At the PBE+D3(BJ) level, a sheet of ordered WS0.5Se1.5 (P2/m, #10) (1 layer) (remark: doubtful) shows an E_vac − E_CBM of 3.37 eV.
According to PW91, a (10-10) film of CuNiTe2 (about 7 Å thick, with Se for the outermost Te) has a WF of 5.14 eV.
According to PBE+D3(BJ), the (11-20) surface of GaAlSb2 (R3m) (6.6 Å film) (remark: doubtful: the gap is so narrow that the bands may be crossed or inverted) has a calculated band gap of 0.08 eV.
At the HSE level, AlNO4 (P2_1, #4) shows a calculated band gap of 7.53 eV.